Computed values

HSE06-D3(BJ)//r2SCAN+rVV10 with a ωB97M-V cluster correction gives the etch step (*N)2(*NH)SiF + H2O(g) → (*N)2SiF(OH)···*NH2 (H2O adding across the Si-N back bond (to *NH); biaxially strained by +4%) on NH$_2$/NH-terminated β-Si$_3$N$_4$(0001) (6.0 NH$_2$/nm², 6.0 NH/nm²) (1.62 nm² cell) (remark: not checked against measurements) an adsorption energy ΔE$_{ads}$ of the unreacted species (more negative = more strongly bound) of -0.40 eV and a reaction energy from separated reactants to product of 0.52 eV.